When monoclinic Bi$_4$SeS$_3$I$_4$ (Pm) is calculated with r²SCAN (remark: doubtful: the cell and its end members may not have kept one structure), the ΔH$_{mix}$ relative to BiSI (Pnma) and BiSeI (Pnma) is 1.506 meV/atom.